We ran HSE06 hybrid DFT on SrBeF4 (strontium tetrafluoroberyllate) (P2_1/c) and found that its unit-cell edge length a is 5.421 angstrom, its cell parameter along the b axis is 8.201 angstrom and its unit-cell parameter c is 8.605 angstrom.